V_O with 2 added H near the a-HfO2/a-SiO2 interface, at a depth of 5.5 Å in amorphous HfO2 from interface 1; DFT (r2SCAN) (remark: one site in one model; the passivant doesn't stay bonded at the defect; the same calculation in HSE06 missed its lab check); thermodynamic transition level ε(+4/+2) relative to the valence band maximum of amorphous HfO2: 2.14 eV